PdBa4TeI2 in P2/m was studied in r2SCAN+rVV10, where its Ba–Pd nearest-neighbor distance equals 3.19 Å, its Ba–Te nearest-neighbor distance equals 3.41 Å and its Ba–I nearest-neighbor distance equals 3.55 Å.

Pb2LiIO6 in C2/m was studied in r2SCAN, where its I–O nearest-neighbor distance equals 1.88 Å, its Li–O nearest-neighbor distance equals 2.14 Å and its Pb–O nearest-neighbor distance equals 2.63 Å.

Sr2Na in I4/mmm was studied in r2SCAN, where its Na–Sr nearest-neighbor distance equals 3.92 Å.

Within r2SCAN+rVV10, Na5ICl4 in I4/m is found to have a Na–Cl nearest-neighbor distance of 2.71 Å and a Na–I nearest-neighbor distance of 2.90 Å.